Simulation summary

Within transition-state theory on rev-vdW-DF2//r²SCAN+rVV10, the reaction [C5H7O2]* + Zr(NMe2)4 → NMe2* + [C5H7O2]Zr(NMe2)3* (Zr(NMe2)4 = tetrakis(dimethylamido)zirconium) at a full inhibitor layer of acetylacetone (enol) (bound by Hacac → C5H7O2* + ½ H2; 3.4 per nm²), less one molecule per cell, on pristine TiN(100) (1.78 nm² cell, gas at 10 Pa) (remark: not checked against measurements; from a constrained structure, not a true saddle; the top may be a constrained point on the way into the layer; with estimated vibrations) is found to have a Arrhenius activation energy of the reaction from the adsorbed state (250 °C) of 1.66 eV, a log10 of the rate constant of the reaction from the adsorbed state in s⁻¹ (250 °C) of -8.5 and a log10 of the forward rate per site in s⁻¹, ignoring the reverse reaction (250 °C) of -19.8.